1. BaCF in C2/m, (010)-oriented surface, 4.3 Å film: r2SCAN+rVV10 computed minimum direct band gap 3.485 eV
2. CsTe₂O₆ in Fd3̄m, v_Cs⁰, 36-atom cell: r²SCAN mean outward NN displacement Δr around the defect 0.012 Å, largest displacement magnitude among host-lattice atoms 0.129 Å
3. RuCoSr₃O₆ in R3̄c, Nb_Ru, 1 in 4: r²SCAN total magnetization of the cell 17 μB, maximum spin magnetic moment on a single atom 2.587 μB
4. Co₃Si₂Ge in P3̄m1: WC cell volume per atom 11.1 Å³/atom
5. La8Ge3AsTe4 in R-3m: PBEsol DOS within ~0.4 eV of EF 0.292 states/eV per atom
6. CaInN, (100) film, about 11 Å thick (on the ordered crystal's own axes), with Hg for the outermost In: PBEsol nearest-neighbor distance averaged over all atoms 2.142 Å, separation of the outermost nuclei along the surface normal 8.893 Å, dNN between a substituted site and the rest of the film 2.045 Å
7. MnCo3Se4 in P-43m, neutral Se-on-Co antisite, 32-atom cell, from the pure elements: PBEsol E_form 1.51 eV
8. CuAu-ordered InCuS₂ in P4̄m2, Te_In, 1 in 8: r²SCAN computed electronic gap between occupied and empty levels 0.173 eV